Cu5AlP (space group P4/mmm, No. 123)
functional: DFT-r2SCAN
imaginary part of the interband dielectric function at 0.5 eV: 33
imaginary part of the interband dielectric function at 0.75 eV: 37
imaginary part of the interband dielectric function at 1 eV: 31
imaginary part of the interband dielectric function at 1.25 eV: 21
imaginary part of the interband dielectric function at 1.5 eV: 15
imaginary part of the interband dielectric function at 2 eV: 14